hybrid DFT (HSE06) predicts that interstitial Ru in HfO2 (space group Pca21) (in the lowest form on its migration path) (remark: a rival form or path lies close; the supercell may bias an open shell's anisotropy; not checked against measurements) has a lowest principal value of the elastic dipole (positive if it expands the crystal) (charge +1, Fermi level at the valence band top) of 19.1 eV, a middle principal value of the elastic dipole (positive if it expands the crystal) (charge +1, Fermi level at the valence band top) of 21.5 eV and a highest principal value of the elastic dipole (positive if it expands the crystal) (charge +1, Fermi level at the valence band top) of 30.5 eV.